{"formula": "HfNbNi2", "sg": "Pm", "xc": "r²SCAN", "V/N [A^3/atom]": 14.7}
{"formula": "Sc2Ti2O7", "sg": "C2/m", "xc": "r²SCAN", "V/N [A^3/atom]": 13.1}
{"formula": "CaRuSb2Te6", "sg": "P2/m", "xc": "r²SCAN", "E_form [eV atom⁻¹]": -0.52}
{"formula": "Na2FeMoO4", "sg": "P2/m", "xc": "r2SCAN+U", "largest site-resolved magnetic moment [μB]": 4.00, "saturation magnetization [T]": 0.00, "magnetic energy difference ΔE = E_other − EFM (lowest-energy other order) [meV per magnetic atom]": -98}
{"formula": "Mg2Fe2Se5", "sg": "C2", "xc": "r2SCAN+rVV10", "ρ [g/cm^3]": 4.08, "decomposition energy ΔEd (compound minus competing phases) [meV per atom]": 94, "atomization energy per atom [eV atom⁻¹]": 3.77}
{"formula": "Ba2La4Al3Ti2WO18", "sg": "P1", "xc": "HSE06", "V/N [A^3/atom]": 11.9}
{"formula": "LiCrHB2O6", "sg": "C2/c", "xc": "r2SCAN+U", "V/N [A^3/atom]": 7.3}
{"formula": "Sr2YF7", "sg": "R-3", "xc": "r²SCAN", "V/N [A^3/atom]": 14.9}
{"formula": "HgGe2Bi2", "sg": "Pm", "xc": "r2SCAN+rVV10", "E_form [eV atom⁻¹]": 0.04}
{"formula": "ThCr2Si2-type SrCo2P2", "xc": "r²SCAN", "ρ [g/cm^3]": 5.39, "decomposition energy ΔEd (compound minus competing phases) [meV per atom]": -72, "atomization energy per atom [eV atom⁻¹]": 4.45, "density of states at the Fermi level [per eV per atom]": 0.47}
{"formula": "BiNbSbSe6", "sg": "P-1", "xc": "r2SCAN+rVV10", "total magnetic moment per atom [μB per atom]": 0.00}
{"formula": "Pb2SbBr", "sg": "R-3m", "xc": "HSEsol", "E_form [eV atom⁻¹]": -0.38}
{"formula": "Tc(NH3)2O(OH)2", "sg": "C2", "xc": "r2SCAN+rVV10", "bulk elastic modulus [GPa]": 51}
{"formula": "Cu5GaO3S", "sg": "I4/mmm", "xc": "r2SCAN+rVV10", "V/N [A^3/atom]": 12.7}
{"formula": "Hf2FeAs2", "sg": "P63/mmc", "xc": "r²SCAN", "ρ [g/cm^3]": 10.93, "decomposition energy ΔEd (compound minus competing phases) [meV per atom]": 174, "atomization energy per atom [eV atom⁻¹]": 5.37, "density of states at the Fermi level [per eV per atom]": 0.49}
{"formula": "Ti2VTeSe4", "sg": "P63/mmc", "xc": "r2SCAN+rVV10", "V/N [A^3/atom]": 21.7}
{"formula": "BaLaCu2O4", "sg": "Pmma", "xc": "HSE06", "V/N [A^3/atom]": 15.2}
{"formula": "Mn2Fe5GaN8", "sg": "Cmm2", "xc": "r2SCAN+DMFT at 600 K, paramagnetic", "Eg (DMFT, paramagnetic) [eV]": 0.0}
{"formula": "ScTi3Sb4", "sg": "P-3m1", "xc": "r2SCAN+rVV10", "ρ [g/cm^3]": 6.17}
{"formula": "PtHg", "sg": "P6/mmm", "case": "(0001) surface", "xc": "RPBE", "remark": "on the Pt3Hg side of (0001), next to Pt", "dissociative adsorption barrier of gas-phase O2 (RPBE) [eV]": 1.03, "RPBE energy of the O2 dissociation transition state relative to the gas-phase molecule and clean surface [eV]": 1.03}
{"formula": "VWN3", "sg": "Cmcm", "xc": "r²SCAN", "ρ [g/cm^3]": 8.95, "decomposition energy ΔEd (compound minus competing phases) [meV per atom]": 141, "atomization energy per atom [eV atom⁻¹]": 6.08, "density of states at the Fermi level [per eV per atom]": 0.24}
{"formula": "Sc2WTe5", "sg": "P1", "xc": "r2SCAN+rVV10", "V/N [A^3/atom]": 28.6}
{"formula": "MgSc2O4", "sg": "Fd-3m", "xc": "r²SCAN", "V/N [A^3/atom]": 11.9}
{"formula": "Pd2VO6", "sg": "P42/mnm", "xc": "HSE06", "calculated Eg (direct) [eV]": 1.41}